Simulation summary

Compound, Symmetry, Case, Method, Result
orthorhombic VRh, Cmmm, [001] axis strained uniaxially by +1.6%, SevenNet-l3i5 (machine-learned potential), elastic strain energy 1.543 meV atom⁻¹; stress along the uniaxial loading direction (positive for tension) 2.168 GPa
In2S3, C2/m, "+3% biaxial strain in the (001) plane, other dimensions held", PET-OMat-S+D3(BJ) (machine-learned potential), elastic strain energy 13.52 meV atom⁻¹; average of the two in-plane principal stresses (tension taken as positive) 2.938 GPa